HISS gives O_i point defect near the SiO2-on-Si3N4 interface (2.4 Å from interface 1 in a-Si3N4, bonded to 2 Si for q = 0 and to 2 Si for q = -2) (remark: one site in one model; a metastable level in HSE06; the same calculation in HSE06 missed its lab check) a trap energy ET − EV for the 0/-1 transition, with respect to the a-Si3N4 valence band of 2.92 eV and a trap energy ET − EV for the -1/-2 transition, with respect to the a-Si3N4 valence band of 2.00 eV.